Calculated properties

Calculations on electrons in maricite-type AgMgO4V with HSE06 + SOC yield a Seebeck coefficient α for a doping density of 1e+18/cm³ at 600 K of -684 μV/K, a Seebeck coefficient α for a doping density of 1e+19/cm³ at 600 K of -487 μV/K, a Seebeck coefficient α for a doping density of 1e+20/cm³ at 600 K of -298 μV/K and a Seebeck coefficient α for a doping density of 1e+21/cm³ at 600 K of -154 μV/K.
With HSE06 + SOC, we obtain for holes in ordered BeGeAs1.5P0.5 (C2) a Seebeck coefficient α for a doping density of 1e+18/cm³ at 600 K of 534 μV/K, a Seebeck coefficient α for a doping density of 1e+19/cm³ at 600 K of 341 μV/K, a Seebeck coefficient α for a doping density of 1e+20/cm³ at 600 K of 176 μV/K and a Seebeck coefficient α for a doping density of 1e+21/cm³ at 600 K of 68 μV/K.